DFT results

orthorhombic Rh$_{5}$Si$_{3}$ (Pbam), (010) surface plane, film thickness 5.1 Å by OFR2 -> work function 4.23 eV
AlBiSe, Pb-for-Bi substitution (PbBi) in a sheet, 1 out of 12 by r2SCAN meta-GGA -> work function 4.05 eV
Co4ZnGa3 (P4/mmm), (110) surface, 4.0 Å film by GGA-PBEsol -> work function 4.60 eV
cubic RhCoZnAl (F$\bar{4}$3m), (110) surface plane, film thickness 6.2 Å by HSE06 hybrid DFT -> work function 4.68 eV
PdAg2 (I4/mmm), (001) surface, 11.8 Å film by GGA-PBEsol -> work function 4.55 eV
Mg4La2PtCu (Amm2), (010) surface, 8.7 Å film by mBEEF -> work function 3.30 eV
tetragonal Nb$_{5}$CrMn$_{4}$ (P4/mmm), (110) surface plane, film thickness 6.4 Å by HSE06 hybrid DFT -> work function 4.46 eV
rhombohedral Hf$_{6}$InN (R$\bar{3}$), (11$\bar{2}$0) surface plane, film thickness 8.4 Å by GGA-PBEsol -> work function 3.67 eV
orthorhombic RuIrO$_{4}$ (Cmmm), (010) surface plane, film thickness 9.5 Å by DFT-LDA -> work function 6.06 eV
tetragonal Rh$_{8}$Sn (I4/mmm), (110) surface plane, film thickness 11.5 Å by GGA-PBEsol -> work function 5.07 eV
orthorhombic Ge$_{3}$C$_{2}$ (Imm2), (110) surface plane, film thickness 4.9 Å by r2SCAN+SOC (remark: doubtful) -> work function 5.11 eV
TaNi4P2 (P42/mnm), (001) surface, 3.5 Å film by r2SCAN meta-GGA -> work function 4.77 eV
hexagonal Zr$_{6}$CuAs$_{2}$ (P$\bar{6}$2m), (10$\bar{1}$0) surface plane, film thickness 19.2 Å by optPBE-vdW -> work function 3.83 eV
Y$_{2}$CuTe, (010)-oriented film, roughly 11 angstroms thick, using the ordered phase's crystallographic axes by PBEsol+SOC -> work function 3.85 eV
TiV2Mn (Immm), (100) surface, 8.8 Å film by r2SCAN meta-GGA (remark: doubtful) -> work function 3.77 eV
VRhAs (Pnma), (100) surface, 9.1 Å film by GGA-PBEsol -> work function 4.12 eV
cubic MgLaYAl (F$\bar{4}$3m), (110) surface plane, film thickness 10.6 Å by GGA-PBEsol -> work function 3.49 eV
rhombohedral Ba$_{2}$Pt$_{6}$GeAs (R$\bar{3}$m), (11$\bar{2}$0) surface plane, film thickness 10.0 Å by r2SCAN+SOC -> work function 4.24 eV
tetragonal LaPdBi$_{2}$ (P4/nmm), (101) surface plane, film thickness 8.4 Å by BLYP -> work function 3.61 eV
Y2NiZn (P4/mmm), (110) surface, 4.8 Å film by r2SCAN meta-GGA -> work function 3.20 eV
tetragonal TaPt$_{8}$ (I4/mmm), (001) surface plane, film thickness 5.9 Å by SG4 -> work function 5.24 eV
rhombohedral RhCo$_{2}$NiAl$_{4}$ (R$\bar{3}$m), (10$\bar{1}$0) surface plane, film thickness 3.5 Å by r2SCAN meta-GGA (remark: doubtful) -> work function 4.20 eV
TiCoAl (I4mm), (100) surface, 4.2 Å film by GGA-PBEsol -> work function 3.88 eV
CoNi (P-6m2), (11-20) surface, 7.4 Å film by DFT-LDA -> work function 4.84 eV